| Compound | System | Functional | Remark | Quadrupole coupling C_Q of ¹⁷O [MHz] |
|---|---|---|---|---|
| amorphous InGaZnO4 | O atom (bonded to 1 In and 2 Ga at 1.82 to 2.09 Å), pristine, quenched model 2 | HSE06 on r²SCAN geometries | such values missed their lab check; a learned potential made the glass | 5.15 |